Crystal; Symmetry; System; Theory; Remark; Formation energy ΔE_f with the Fermi level at the center of the bandgap [eV]
SrCu2GeSe4; Ama2; Se vacancy, site 4b at 0.25 0.39 0.26, in the growth that favours it most; r2SCAN with HSE06 band edges; further charges may be stable; 1.24